Calculations on boehmite (aluminum oxide hydroxide) (space group Cmc21, #36) with the RPA on parting layers (on PBEsol's orbitals, with r2SCAN+rVV10's spacing and relaxation) yield an ACFDT-RPA exfoliation energy E_exf of 38.3 meV/Å².
Calculations on B1 Fe3 Zn2 (space group P4132, #213) (double counting: fixed, kelvin: 600) with r2SCAN+DMFT at 600 K with a fixed double counting yield a share of the density of states projected onto magnetic ions at the poorer gap edge in dynamical mean-field theory (0 if there is no gap or a wide band sets it) of 0.00 %.